Computed values

[rev-vdW-DF2] GeBiSbTe4 [R3m], sheet, 2 layers: cleaving energy = 0.39 J/m^2
[PBE+D3(BJ)] ordered AlSe0.5S0.5 [R3m, no. 160], 2D sheet, 2 ML: cleaving energy = 0.29 J/m^2
[PBE+D3(BJ)] WMoSe4 [Pmmn], sheet, 2 layers: cleaving energy = 0.58 J/m^2
[rev-vdW-DF2] tin vanadium oxide Sn3V2O8 [C2, no. 5], 2D sheet, thickness 1 layer: cleaving energy = 0.32 J/m^2
[DFT-LDA] BN [P-6m2], sheet, 4 layers (remark: doubtful: it includes the strain energy of another functional's geometry): cleaving energy = 0.16 J/m^2
[rVV10] CdI2-type Br2Fe, 2D sheet, 2 ML: cleaving energy = 0.30 J/m^2
[r2SCAN+D3(BJ)] alpha-SnO [P4/nmm], sheet, 1 layer: cleaving energy = 0.47 J/m^2
[PBE+D3(BJ)] ordered PtS0.5Te0.5 [R3m, no. 160], 2D sheet, 2 ML: cleaving energy = 0.97 J/m^2
[PBE+D3(BJ)] SSeTi [P-3m1, no. 164], 2D sheet, thickness 1 layer: cleaving energy = 0.47 J/m^2
[PBE+D3(BJ)] 2H-S2Sn, 2D sheet, 4 ML: cleaving energy = 0.33 J/m^2
[PBE+D3(BJ)] Bi2ScSbSe2Te4 [Pm], sheet, 2 layers: cleaving energy = 0.41 J/m^2
[r2SCAN+D3(BJ)] aluminum antimonide AlSb [R-3m, no. 166], 2D sheet, 2 ML (remark: doubtful: two programs disagree under rev-vdW-DF2): cleaving energy = 0.52 J/m^2